1. Ga5Al3AsSb7 in Pmm2, Cd substituting for Al (site 2 of 3), 1 in 6: r2SCAN cell length a 4.325 Å, b 8.699 Å, c-axis length 12.11 Å, average distance from the dopant site to its 4 nearest neighbors 2.741 Å, volumetric strain based on volume per atom 0.763 %
2. Ba1 Ir4 La8 in C2/m, (110) face, 4.1 Å film: PBEsol WF 2.66 eV
3. Zn3Se2S in I-4m2: HSE06 theoretical bandgap energy 2.71 eV
4. W2PtPd3 in Pmm2: r2SCAN+SOC (remark: doubtful: it includes the strain energy of another functional's geometry) E_f -0.12 eV per atom
5. LiNbO3-type MgTiO3, (11-20) face, 10.1 Å film: PBEsol CBM depth below vacuum 4.12 eV
6. Mg3 Rh2 Zn4 in C2/m, (100) face, 8.3 Å film: r2SCAN nearest-neighbor distance averaged over all atoms 2.605 Å, film thickness t from the outermost nuclear positions 7.410 Å, minimum nearest-neighbour distance 2.499 Å
7. Au1 In3 Zr4 in P4/mmm, (110) face, 4.4 Å film: r2SCAN nearest-neighbor distance averaged over all atoms 3.008 Å, film thickness t from the outermost nuclear positions 2.327 Å, minimum nearest-neighbour distance 2.828 Å
8. Ga3 In3 S2 Te4 in Cm, sheet, 3 layers: HSE06+D3 cleavage energy 0.18 J m-2
9. Sc2HfN3 in P-3m1, P substituting for N (next to 3 Hf and 3 Sc), 1 in 12: r2SCAN (remark: doubtful) substitution energy 3.61 eV
10. CuC3NH4I, V_H^{0} (site 4 of 4) in a sheet, 40-atom cell: HISS theoretical HOMO-LUMO energy gap ΔEHL 1.673 eV, total spin magnetic moment of the cell 1 Bohr magnetons, maximum site-projected spin moment 0.165 Bohr magnetons
11. Ca1 O12 Sr3 Zr4 in P-42m: TM E_f -3.40 eV per atom
12. Mo6 Nb1 in R-3, (10-10) face, 3.4 Å film: r2SCAN+SOC (remark: doubtful: it includes the strain energy of another functional's geometry) surface energy γ 3.12 J m-2
13. TiTaO4 in P21/c: HISS maximum site-projected spin moment 0.769 Bohr magnetons
14. La1 Lu1 O3 in P3m1: r2SCAN volume 14.6 Å3/atom
15. LaGa4Al in Cmcm, (110) surface, 8.6 Å film: r2SCAN surface energy γ 0.60 J m-2
16. Ca1 P4 in P21/c, (010) face, 5.2 Å film: PET-OMAD-S+D3(BJ) (machine-learned potential) surface energy γ 1.01 J m-2
17. In4 La1 Sr3 in P4/mmm: r2SCAN DOS within ~0.4 eV of EF 0.541 states/eV per atom
18. Ag4 Au5 Cu1 in P2/m: PBEsol volume 16.3 Å3/atom
19. As1 Y1 Zr1, (100) film, about 8 Å thick (on the ordered crystal's own axes): MS0 DOS within ~0.2 eV of EF 1.119 states/eV per atom
20. HfTi3As2P2 in P3m1, Se substituting for P (next to 6 Ti), 1 in 8: LDA (remark: doubtful: it includes the strain energy of another functional's geometry) substitution energy 0.43 eV
21. As1 Ga1 S1 Zn1 in R3m, (11-20) face, 9.8 Å film: HSE06 nearest-neighbor distance averaged over all atoms 2.349 Å, film thickness t from the outermost nuclear positions 8.525 Å, minimum nearest-neighbour distance 2.270 Å
22. Br1 I2 Na3 in I4/mmm, (110) face, 12.6 Å film: PBEsol theoretical lowest direct bandgap 3.817 eV
23. Ge3 Si11 in Cm: HSE06 theoretical largest eigenvalue gap in the neighborhood of the Fermi level 1.127 eV, theoretical HOMO-LUMO energy gap ΔEHL 1.127 eV
24. NiS2, Pt substituting for Ni in a sheet, 1 in 8: PBEsol+DMFT max. long-lived d moment (PM state) 0.027 Bohr magnetons, maximum instantaneous local moment of a d shell 0.954 Bohr magnetons
25. Cr1 Nb1 S5 in P21/m: PBEsol+DMFT theoretical bandgap energy 0.00 eV
26. Al2 O3 in Pm, Cl_O (site 8 of 9), 1 in 18: HSE06 theoretical largest eigenvalue gap in the neighborhood of the Fermi level 3.926 eV, theoretical HOMO-LUMO energy gap ΔEHL 1.521 eV, total spin magnetic moment of the cell 1 Bohr magnetons, maximum site-projected spin moment 0.112 Bohr magnetons [experiment: undoped Al2 O3 (phase not stated): band gap 8.8 eV (approximate)]
27. Ca2 O4 Zr1 in Pbam, (100) face, 14.2 Å film: PBEsol CBM depth below vacuum 3.02 eV
28. Fe1 Ni1 Pd2 in P4/mmm: PBEsol+DMFT theoretical bandgap energy 0.00 eV
29. Ag1 Cu1 Si1 Te4 Zn1 in I-4, Ge_Si, 1 in 4: r2SCAN theoretical HOMO-LUMO energy gap ΔEHL 0.175 eV
30. Cr2 Ge1 Mn1 Te6 in R3, Pb_Cr (site 1 of 2), 1 in 6: PBEsol cell length a 6.925 Å, c-axis length 18.74 Å, average distance from the dopant site to its 6 nearest neighbors 3.157 Å, volumetric strain based on volume per atom 3.974 %
31. Al16 Ru7 Ti6 in Fm-3m, V_Ru^{0} (site 1 of 2), 29-atom cell, from the pure elements: rev-vdW-DF2 (remark: doubtful: it includes the strain energy of another functional's geometry) energy of formation 1.09 eV
32. In2Al4AsSb5 in P1, Zn substituting for In (next to 1 As and 3 Sb), 1 in 4: PBEsol (remark: doubtful) substitution energy 0.34 eV